NbTaS$_5$ in Pmn2$_1$ by GGA-PBE → computed smallest direct gap 0.958 eV
Nb2W2Se7Te in Cm by PBE+D3(BJ) → volume per atom 21.0 Å^3/atom
WReS4 in P-3m1 by r²SCAN (remark: doubtful) → DOS within ~0.4 eV of E$_F$ 0.425 states/eV per atom
Zr$_4$GeO$_{10}$ in R$\bar{3}$m by SevenNet-l3i5 (machine-learned potential) → formation energy per atom -2.81 eV per atom